DFT results

* TaB2 [P6/mmm], F trapped at a vacancy of B, F next to 1 B, including the vacancy's formation, F taken from F2 gas, removed B referred to the pure element: r2SCAN+rVV10 on rescaled r2SCAN geometries (remark: not checked against measurements; the real crystal is probably full of vacancies, unlike this ideal one) E$_{sol}$ (no ZPE) 0.78 eV, impurity solution energy after r2SCAN zero-point correction 0.83 eV